Compound  Case  Method  Average Fe–N distance for coordinated ammonia [angstrom]  Mean iron–oxygen distance for inner-sphere water ligands [angstrom]  Number of solute–outer water hydrogen bonds with the solute as donor  no. of H-bonds accepted from outer H₂O
[Fe(NH3)(H2O)5]²⁺ in aqueous solution  octahedral, quintet  B3LYP-D4/C-PCM with 12 explicit outer waters  2.164  2.195  10  3